| formula | symmetry | system | functional | result |
|---|---|---|---|---|
| cubic Mn₂OsSi | F-43m, cubic | - | PBEsol | density of states within about 0.2 eV of the Fermi energy 0.339 states/eV per atom; mean Fermi speed 2.432 10⁵ m/s; spin polarization ratio near the Fermi energy 61.95 %; maximum local spin moment 2.352 Bohr magnetons; Voigt–Reuss–Hill shear modulus 135.5 GPa; E_VRH 348.7 GPa |
| Sr2Ni3Ag4 | Fmmm | - | r2SCAN | density of states within about 0.2 eV of the Fermi energy 0.442 states/eV per atom |
| YCo | Cmcm | -1% uniaxial strain along [100] | LDA | density of states within about 0.2 eV of the Fermi energy 1.051 states/eV per atom; mean Fermi speed 1.698 10⁵ m/s |
| tetragonal Cd₃SeTe₂ | I4/mmm, tetragonal | - | r2SCAN | density of states within about 0.2 eV of the Fermi energy 0.306 states/eV per atom |